Crystal & Symmetry & Case & Method & Result \\
\hline
2H delafossite AlCuO2 & - & - & r2SCAN+U+rVV10 & shear modulus 89 GPa; Young's modulus 231 GPa \\
HgAg2GeSe2S2 & C2 & Si_Se & r2SCAN+rVV10, against HSE06's band edges & defect's donor level, below the conduction-band bottom 0.66 eV; defect's acceptor level, above the valence-band top 1.05 eV; defect's deepest level, from the nearer band edge 0.43 eV; peak of the defect's emission 0.46 eV; defect's classical barrier to capture 0.11 eV \\